## Ni8GeSi7 (P-1)
DFT (r2SCAN) results
remark: +1.04 eV on another face
adsorption energy of COOH relative to that of HCOO at the r²SCAN level: 1.252 eV

## BaSr2Au8Sn3 (Pnnm), slab: large
DFT (r2SCAN) results
remark: +1.02 eV on another face
adsorption energy of COOH relative to that of HCOO at the r²SCAN level: 1.561 eV

## SrAu11In (C2/m)
DFT (r2SCAN) results
adsorption energy of COOH relative to that of HCOO at the r²SCAN level: 0.688 eV